Simulation summary

Hf1 Te3 (Cmcm) was studied in r2SCAN+D3(BJ), where its near-Fermi-level density of states (DOS, window half-width ≈ 0.2 eV) equals 0.250 states/eV per atom.

Within DFT (r2SCAN), MnP-type VS (+0.8% strain applied along the [100] axis) is found to have a near-Fermi-level density of states (DOS, window half-width ≈ 0.2 eV) of 0.884 states/eV per atom.

Ag1 Cu4 Ir3 (Cm) ((001) biaxial strain, ε = +0.5%) was studied in hybrid DFT (HSE06), where its near-Fermi-level density of states (DOS, window half-width ≈ 0.2 eV) equals 0.740 states/eV per atom.

Within DFT (PBEsol), Cu3 In2 (Fddd) is found to have a near-Fermi-level density of states (DOS, window half-width ≈ 0.2 eV) of 0.323 states/eV per atom.

Within DFT (LDA), Fe1 P1 Se4 (C2/m) is found to have a near-Fermi-level density of states (DOS, window half-width ≈ 0.2 eV) of 0.529 states/eV per atom, a spin polarisation in the vicinity of the Fermi level of -86.59 % and a largest single-site spin moment (m_max) of 0.999 μ_B.

Within rev-vdW-DF2, ordered LaAl0.75Ga0.25 (C2/m) is found to have a near-Fermi-level density of states (DOS, window half-width ≈ 0.2 eV) of 0.511 states/eV per atom.

Within r2SCAN+rVV10, B1 Cu1 Ta1 (Cmcm) (at 8 GPa) is found to have a near-Fermi-level density of states (DOS, window half-width ≈ 0.2 eV) of 0.333 states/eV per atom.

As1 Bi1 Fe2 N1 Sr2 (Cm) was studied in hybrid DFT (HSE06), where its near-Fermi-level density of states (DOS, window half-width ≈ 0.2 eV) equals 0.138 states/eV per atom, its spin polarisation in the vicinity of the Fermi level equals 25.15 % and its largest single-site spin moment (m_max) equals 2.931 μ_B.

Co1 Ir2 Zr1 (P4/mmm) ((100) biaxial strain, ε = -3.6%) was studied in hybrid DFT (HSE06), where its near-Fermi-level density of states (DOS, window half-width ≈ 0.2 eV) equals 0.472 states/eV per atom, its mean Fermi speed equals 5.876 10⁵ m/s, its ΔE vs. the undeformed cell equals 58.82 meV per atom and its half-trace of the in-plane stress tensor (compression negative) equals -19.35 GPa.

Mo1 Sn1 V2 (Ama2) was studied in DFT (PBEsol) (remark: doubtful: the average over energy may be far from the value at the Fermi level itself, and can even change the other way), where its near-Fermi-level density of states (DOS, window half-width ≈ 0.2 eV) equals 0.631 states/eV per atom.

Within hybrid DFT (HSE06), A15 V3Ir (remark: doubtful) is found to have a near-Fermi-level density of states (DOS, window half-width ≈ 0.2 eV) of 0.213 states/eV per atom.

Ag1 Nb2 (I4/mmm) was studied in DFT (r2SCAN), where its near-Fermi-level density of states (DOS, window half-width ≈ 0.2 eV) equals 0.649 states/eV per atom and its mean Fermi speed equals 5.555 10⁵ m/s.

Within DFT (r2SCAN), Al4 Ni1 Pt2 Ru1 (Cmmm) ((010) biaxial strain, ε = -1%) is found to have a near-Fermi-level density of states (DOS, window half-width ≈ 0.2 eV) of 0.279 states/eV per atom, a ΔE vs. the undeformed cell of 1.604 meV per atom and a half-trace of the in-plane stress tensor (compression negative) of -2.231 GPa.

Within MS0, epsilon carbide (Fe3C) ((0001) biaxial strain, ε = -1.5%) is found to have a near-Fermi-level density of states (DOS, window half-width ≈ 0.2 eV) of 0.586 states/eV per atom, a spin polarisation in the vicinity of the Fermi level of -28.03 % and a largest single-site spin moment (m_max) of 2.173 μ_B.

Hf1 S6 Sn1 W1 (P3m1) was studied in rMS-RPBEl, where its near-Fermi-level density of states (DOS, window half-width ≈ 0.2 eV) equals 0.195 states/eV per atom.

Within r2SCAN+rVV10, Ni2MoS2Se4 (P3m1) is found to have a near-Fermi-level density of states (DOS, window half-width ≈ 0.2 eV) of 0.438 states/eV per atom.